Q: What does scalar-relativistic Hartree-Fock give for an isolated neutral Ga–Kr atom pair (lowest-energy electronic solution found, vs. two non-interacting atoms) (remark: not checked against measurements)?
A: The pair potential V(r) at r = 0.6 Å is 1019.1 eV, the pair potential V(r) at r = 0.7 Å is 573.0 eV, the pair potential V(r) at r = 0.8 Å is 331.1 eV, the pair potential V(r) at r = 0.9 Å is 203.2 eV, the pair potential V(r) at r = 1 Å is 131.3 eV and the pair potential V(r) at r = 1.1 Å is 87.98 eV.